MGGAC predicts that the (010) surface plane of AlGa2AsSe3 (Cm) (5.8 Å thick film) (remark: doubtful: the cell's symmetry or starting geometry may have kept it from a lower structure) has an electron affinity of 4.43 eV.

HSE06 gives cubic K2GeF6 a formation energy of -2.87 eV/atom. When K2GeF6 (P-3m1) is measured, the formation enthalpy is -2603 kJ/mol (298 K).

PBEsol gives a neutral Mg-on-Nb antisite in MgNbZn2 (P4/mmm) (32-atom cell, from the pure elements) a formation energy of 0.34 eV.

BEEF-vdW predicts that a Mg-for-Sb substitution (MgSb) (next to 6 Se) in ScSbSe2Te (P1) (1/6 substitution) (remark: doubtful: it includes the strain energy of another functional's geometry) has a substitution energy of -1.57 eV.

r2SCAN gives the (110) surface of Cu4As (I4/m) (4.1 Å film) a density of states within about 0.2 eV of the Fermi level of 0.539 states/eV per atom.

vdW-DF-cx predicts that Rb2NaInI4 (P2/m) has a calculated widest gap near the Fermi level of 2.814 eV and a calculated gap between filled and empty levels of 2.814 eV.

HSEsol predicts that the (010) surface plane of GaSc5N6 (C2/m) (4.7 Å thick film) has an electron affinity of 3.08 eV.

r2SCAN gives a neutral Cd vacancy defect (VCd) in CdRaSbF (P4/nmm) (32-atom supercell) a mean outward shift of the defect site's first shell of neighbours of -0.091 Å and a largest shift of a host atom of 0.161 Å.

PBEsol gives a Cd-for-Tl substitution (CdTl) in pyrochlore Pt2Tl2O7 (1/8 substitution) a substitution energy of -0.05 eV.

BEEF-vdW gives a Sb-for-Te substitution (SbTe) (next to 2 Pt and 1 Sn) in PtSnS2Te2 (Imm2) (1/8 substitution) a density of states within about 0.4 eV of the Fermi level of 0.260 states/eV per atom.

DD-RSH-CAM predicts that CdPb3Se3Te (R3m) has a calculated widest gap near the Fermi level of 0.911 eV and a calculated gap between filled and empty levels of 0.911 eV.

HSE06 predicts that a neutral Pd vacancy defect (VPd) (10-fold site) in Pd6Ca2Ge3 (P31m) (33-atom supercell) has a density of states within about 0.4 eV of the Fermi level of 0.376 states/eV per atom.

r2SCAN gives Mn2GaGe (I4mm) (remark: doubtful) a density of states within about 0.2 eV of the Fermi level of 0.423 states/eV per atom, a mean Fermi velocity of 2.154 10⁵ m/s, a spin polarisation near the Fermi level of 90.77 % and a largest spin moment on one atom of 2.420 μB.

r2SCAN+rVV10 gives an Ag-for-Rh substitution (AgRh) in Cu2Rh (P-3m1) (1/9 substitution) a density of states within about 0.4 eV of the Fermi level of 0.660 states/eV per atom.

HSE06 gives TcCs3O4 (I-42m) (remark: doubtful) a hole mass (harmonic mean over directions) of 7.490 m_e.

rev-vdW-DF2 gives TaSe2H (R3m) a volume of 16.9 Å³/atom.

r2SCAN+rVV10 predicts that NaAl11N12 (P1) (close pair) has a net spin moment of the cell of 4 μB and a largest spin moment on one atom of 0.672 μB.

r2SCAN gives the (110) surface plane of Ir4Mn (I4/m) (12.7 Å thick film) (remark: not the ground state) a mean distance to the nearest neighbour of 2.596 Å, a distance between the film's outermost nuclei of 11.51 Å and a shortest distance between two atoms of 2.538 Å.

optB86b-vdW predicts that the (010) surface of SiGe2N4 (P21/m) (7.6 Å film) has an electron affinity of 5.03 eV.

r2SCAN+D3(BJ)-ATM predicts that a neutral Al vacancy (site 1 of 2) in GaAl3N4 (I-42m) (40-atom cell) has a net spin moment of the cell of 3 μB and a largest spin moment on one atom of 0.531 μB.

r2SCAN+SOC predicts that the (100) surface plane of Pd7Nb (I4/mmm) (5.9 Å thick film) has a work function of 4.72 eV.

r2SCAN+SOC predicts that the (001) surface of TaRu2 (I41/amd) (18.0 Å film) has a work function of 4.91 eV.

r2SCAN gives a neutral Zr vacancy (site 2 of 2) in Pb3Zr2TiO9 (P3m1) (30-atom cell) (remark: doubtful: the moment doesn't fit the electron count, so bands are partly filled on this k-mesh) a net spin moment of the cell of 3.44 μB and a largest spin moment on one atom of 0.977 μB.

PBEsol gives Cu4NiPtCo2 (P3m1) a formation energy of 0.11 eV/atom.